Computed values

## isolated neutral V–Cd diatomic system, energetically lowest electronic state obtained
scalar-relativistic r2SCAN results
splitting between the two lowest-energy electron configurations found (R = 0.25 Å): 0.78 eV
splitting between the two lowest-energy electron configurations found (R = 0.35 Å): 0.95 eV
splitting between the two lowest-energy electron configurations found (R = 0.45 Å): 0.79 eV
splitting between the two lowest-energy electron configurations found (R = 0.5 Å): 0.62 eV
splitting between the two lowest-energy electron configurations found (R = 0.6 Å): 0.01 eV
splitting between the two lowest-energy electron configurations found (R = 0.7 Å): 0.38 eV

## isolated neutral Cl–Ge diatomic system, energetically lowest electronic state obtained
scalar-relativistic r2SCAN results
splitting between the two lowest-energy electron configurations found (R = 0.2 Å): 0.69 eV
splitting between the two lowest-energy electron configurations found (R = 0.35 Å): 0.63 eV
splitting between the two lowest-energy electron configurations found (R = 0.4 Å): 0.57 eV
splitting between the two lowest-energy electron configurations found (R = 0.45 Å): 0.01 eV
splitting between the two lowest-energy electron configurations found (R = 0.5 Å): 0.27 eV
splitting between the two lowest-energy electron configurations found (R = 0.6 Å): 0.07 eV

## isolated neutral N–Se diatomic system, energetically lowest electronic state obtained
scalar-relativistic r2SCAN results
splitting between the two lowest-energy electron configurations found (R = 0.15 Å): 0.95 eV
splitting between the two lowest-energy electron configurations found (R = 0.2 Å): 0.51 eV
splitting between the two lowest-energy electron configurations found (R = 0.25 Å): 0.29 eV
splitting between the two lowest-energy electron configurations found (R = 0.3 Å): 0.58 eV
splitting between the two lowest-energy electron configurations found (R = 0.35 Å): 0.42 eV
splitting between the two lowest-energy electron configurations found (R = 0.4 Å): 0.20 eV

## isolated neutral Nb–Hg diatomic system, energetically lowest electronic state obtained
scalar-relativistic r2SCAN results
splitting between the two lowest-energy electron configurations found (R = 2 Å): 0.88 eV
splitting between the two lowest-energy electron configurations found (R = 2.2 Å): 0.48 eV
splitting between the two lowest-energy electron configurations found (R = 2.4 Å): 0.24 eV
splitting between the two lowest-energy electron configurations found (R = 2.6 Å): 0.11 eV
splitting between the two lowest-energy electron configurations found (R = 2.8 Å): 0.05 eV

## isolated neutral C–Pd diatomic system, energetically lowest electronic state obtained
scalar-relativistic r2SCAN results
splitting between the two lowest-energy electron configurations found (R = 0.2 Å): 0.28 eV
splitting between the two lowest-energy electron configurations found (R = 0.25 Å): 0.32 eV
splitting between the two lowest-energy electron configurations found (R = 0.3 Å): 0.04 eV
splitting between the two lowest-energy electron configurations found (R = 0.35 Å): 0.53 eV
splitting between the two lowest-energy electron configurations found (R = 0.4 Å): 0.98 eV
splitting between the two lowest-energy electron configurations found (R = 0.5 Å): 0.76 eV

## isolated neutral Ne–Lu diatomic system, energetically lowest electronic state obtained
scalar-relativistic r2SCAN results
splitting between the two lowest-energy electron configurations found (R = 0.35 Å): 0.59 eV
splitting between the two lowest-energy electron configurations found (R = 0.7 Å): 0.17 eV
splitting between the two lowest-energy electron configurations found (R = 0.9 Å): 0.18 eV
splitting between the two lowest-energy electron configurations found (R = 1 Å): 0.97 eV
splitting between the two lowest-energy electron configurations found (R = 1.1 Å): 0.83 eV
splitting between the two lowest-energy electron configurations found (R = 1.2 Å): 0.73 eV

## isolated neutral H–Ir diatomic system, energetically lowest electronic state obtained
scalar-relativistic r2SCAN results
splitting between the two lowest-energy electron configurations found (R = 0.7 Å): 0.09 eV
splitting between the two lowest-energy electron configurations found (R = 0.8 Å): 0.06 eV
splitting between the two lowest-energy electron configurations found (R = 0.9 Å): 0.01 eV
splitting between the two lowest-energy electron configurations found (R = 1 Å): 0.09 eV
splitting between the two lowest-energy electron configurations found (R = 1.1 Å): 0.16 eV
splitting between the two lowest-energy electron configurations found (R = 1.2 Å): 0.23 eV

## isolated neutral P–Sr diatomic system, energetically lowest electronic state obtained
scalar-relativistic r2SCAN results
splitting between the two lowest-energy electron configurations found (R = 1.2 Å): 0.54 eV
splitting between the two lowest-energy electron configurations found (R = 2.2 Å): 0.43 eV
splitting between the two lowest-energy electron configurations found (R = 2.4 Å): 0.14 eV

## isolated neutral Tc–Pt diatomic system, energetically lowest electronic state obtained
scalar-relativistic r2SCAN results
splitting between the two lowest-energy electron configurations found (R = 0.4 Å): 0.28 eV
splitting between the two lowest-energy electron configurations found (R = 0.45 Å): 0.32 eV
splitting between the two lowest-energy electron configurations found (R = 0.5 Å): 0.72 eV
splitting between the two lowest-energy electron configurations found (R = 0.6 Å): 0.03 eV
splitting between the two lowest-energy electron configurations found (R = 0.7 Å): 0.10 eV
splitting between the two lowest-energy electron configurations found (R = 0.8 Å): 0.39 eV

## an isolated pair of neutral He and Cd atoms, lowest electronic state found
scalar-relativistic r2SCAN results
splitting between the two lowest-energy electron configurations found (R = 0.7 Å): 0.19 eV
splitting between the two lowest-energy electron configurations found (R = 0.8 Å): 0.41 eV
splitting between the two lowest-energy electron configurations found (R = 0.9 Å): 0.70 eV

## isolated neutral Ne–La diatomic system, energetically lowest electronic state obtained
scalar-relativistic r2SCAN results
splitting between the two lowest-energy electron configurations found (R = 0.2 Å): 0.18 eV
splitting between the two lowest-energy electron configurations found (R = 0.25 Å): 0.36 eV
splitting between the two lowest-energy electron configurations found (R = 0.3 Å): 0.32 eV
splitting between the two lowest-energy electron configurations found (R = 0.35 Å): 0.14 eV
splitting between the two lowest-energy electron configurations found (R = 0.4 Å): 0.04 eV
splitting between the two lowest-energy electron configurations found (R = 0.45 Å): 0.21 eV

## isolated neutral Y–In diatomic system, energetically lowest electronic state obtained
scalar-relativistic r2SCAN results
splitting between the two lowest-energy electron configurations found (R = 0.8 Å): 0.02 eV
splitting between the two lowest-energy electron configurations found (R = 0.9 Å): 0.02 eV
splitting between the two lowest-energy electron configurations found (R = 1 Å): 0.02 eV
splitting between the two lowest-energy electron configurations found (R = 1.2 Å): 0.02 eV
splitting between the two lowest-energy electron configurations found (R = 1.3 Å): 0.05 eV
splitting between the two lowest-energy electron configurations found (R = 1.4 Å): 0.07 eV

## an isolated pair of neutral Ga and Bi atoms, lowest electronic state found
scalar-relativistic r2SCAN results
splitting between the two lowest-energy electron configurations found (R = 1.8 Å): 0.95 eV
splitting between the two lowest-energy electron configurations found (R = 2 Å): 0.19 eV
splitting between the two lowest-energy electron configurations found (R = 2.2 Å): 0.39 eV
splitting between the two lowest-energy electron configurations found (R = 2.4 Å): 0.43 eV

## isolated neutral P–Mo diatomic system, energetically lowest electronic state obtained
scalar-relativistic r2SCAN results
splitting between the two lowest-energy electron configurations found (R = 0.7 Å): 0.43 eV
splitting between the two lowest-energy electron configurations found (R = 0.8 Å): 0.57 eV
splitting between the two lowest-energy electron configurations found (R = 0.9 Å): 0.15 eV
splitting between the two lowest-energy electron configurations found (R = 1 Å): 0.96 eV
splitting between the two lowest-energy electron configurations found (R = 1.1 Å): 0.22 eV
splitting between the two lowest-energy electron configurations found (R = 1.2 Å): 0.61 eV

## isolated neutral Zr–Xe diatomic system, energetically lowest electronic state obtained
scalar-relativistic r2SCAN results
splitting between the two lowest-energy electron configurations found (R = 0.6 Å): 0.53 eV
splitting between the two lowest-energy electron configurations found (R = 0.7 Å): 0.89 eV
splitting between the two lowest-energy electron configurations found (R = 0.9 Å): 0.15 eV
splitting between the two lowest-energy electron configurations found (R = 1 Å): 0.62 eV
splitting between the two lowest-energy electron configurations found (R = 1.1 Å): 0.36 eV
splitting between the two lowest-energy electron configurations found (R = 1.2 Å): 0.25 eV

## an isolated pair of neutral In and Ir atoms, lowest electronic state found
scalar-relativistic r2SCAN results
splitting between the two lowest-energy electron configurations found (R = 1.8 Å): 0.35 eV
splitting between the two lowest-energy electron configurations found (R = 2 Å): 0.63 eV
splitting between the two lowest-energy electron configurations found (R = 2.2 Å): 0.71 eV
splitting between the two lowest-energy electron configurations found (R = 2.4 Å): 0.39 eV

## isolated neutral Cr–Co diatomic system, energetically lowest electronic state obtained
scalar-relativistic r2SCAN results
splitting between the two lowest-energy electron configurations found (R = 1.4 Å): 0.13 eV
splitting between the two lowest-energy electron configurations found (R = 1.5 Å): 0.06 eV
splitting between the two lowest-energy electron configurations found (R = 1.6 Å): 0.08 eV
splitting between the two lowest-energy electron configurations found (R = 1.8 Å): 0.05 eV
splitting between the two lowest-energy electron configurations found (R = 2 Å): 0.03 eV

## isolated neutral Kr–Xe diatomic system, energetically lowest electronic state obtained
scalar-relativistic r2SCAN results
splitting between the two lowest-energy electron configurations found (R = 1 Å): 0.62 eV
splitting between the two lowest-energy electron configurations found (R = 1.1 Å): 0.54 eV
splitting between the two lowest-energy electron configurations found (R = 1.2 Å): 0.15 eV
splitting between the two lowest-energy electron configurations found (R = 1.3 Å): 0.70 eV
splitting between the two lowest-energy electron configurations found (R = 1.4 Å): 0.01 eV
splitting between the two lowest-energy electron configurations found (R = 1.5 Å): 0.60 eV

## an isolated pair of neutral Sc and Sn atoms, lowest electronic state found
scalar-relativistic r2SCAN results
splitting between the two lowest-energy electron configurations found (R = 1.4 Å): 0.15 eV
splitting between the two lowest-energy electron configurations found (R = 1.5 Å): 0.36 eV
splitting between the two lowest-energy electron configurations found (R = 1.6 Å): 0.72 eV
splitting between the two lowest-energy electron configurations found (R = 2 Å): 0.60 eV
splitting between the two lowest-energy electron configurations found (R = 2.2 Å): 0.12 eV
splitting between the two lowest-energy electron configurations found (R = 2.4 Å): 0.16 eV

## an isolated pair of neutral Ta and W atoms, lowest electronic state found
scalar-relativistic r2SCAN results
splitting between the two lowest-energy electron configurations found (R = 0.45 Å): 0.39 eV
splitting between the two lowest-energy electron configurations found (R = 0.5 Å): 0.66 eV
splitting between the two lowest-energy electron configurations found (R = 0.6 Å): 0.15 eV
splitting between the two lowest-energy electron configurations found (R = 0.7 Å): 0.24 eV
splitting between the two lowest-energy electron configurations found (R = 0.8 Å): 0.72 eV
splitting between the two lowest-energy electron configurations found (R = 1.6 Å): 0.93 eV

## isolated neutral V–Rh diatomic system, energetically lowest electronic state obtained
scalar-relativistic r2SCAN results
splitting between the two lowest-energy electron configurations found (R = 0.45 Å): 0.88 eV
splitting between the two lowest-energy electron configurations found (R = 0.5 Å): 0.14 eV
splitting between the two lowest-energy electron configurations found (R = 0.6 Å): 0.21 eV
splitting between the two lowest-energy electron configurations found (R = 0.7 Å): 0.50 eV
splitting between the two lowest-energy electron configurations found (R = 0.8 Å): 0.79 eV
splitting between the two lowest-energy electron configurations found (R = 0.9 Å): 0.55 eV

## pair of neutral Tc atoms in vacuum, energetically lowest electronic state obtained
scalar-relativistic r2SCAN results
splitting between the two lowest-energy electron configurations found (R = 1.5 Å): 0.46 eV
splitting between the two lowest-energy electron configurations found (R = 1.6 Å): 0.51 eV
splitting between the two lowest-energy electron configurations found (R = 1.8 Å): 0.49 eV
splitting between the two lowest-energy electron configurations found (R = 2 Å): 0.17 eV

## isolated neutral P–Tl diatomic system, energetically lowest electronic state obtained
scalar-relativistic r2SCAN results
splitting between the two lowest-energy electron configurations found (R = 0.6 Å): 0.01 eV
splitting between the two lowest-energy electron configurations found (R = 0.7 Å): 0.31 eV
splitting between the two lowest-energy electron configurations found (R = 1.8 Å): 0.57 eV
splitting between the two lowest-energy electron configurations found (R = 2 Å): 0.17 eV
splitting between the two lowest-energy electron configurations found (R = 2.2 Å): 0.59 eV
splitting between the two lowest-energy electron configurations found (R = 2.4 Å): 0.10 eV

## isolated neutral Mo–Pd diatomic system, energetically lowest electronic state obtained
scalar-relativistic r2SCAN results
splitting between the two lowest-energy electron configurations found (R = 1.3 Å): 0.31 eV
splitting between the two lowest-energy electron configurations found (R = 1.4 Å): 0.48 eV
splitting between the two lowest-energy electron configurations found (R = 1.5 Å): 0.43 eV
splitting between the two lowest-energy electron configurations found (R = 1.6 Å): 0.07 eV
splitting between the two lowest-energy electron configurations found (R = 1.8 Å): 0.08 eV
splitting between the two lowest-energy electron configurations found (R = 2 Å): 0.18 eV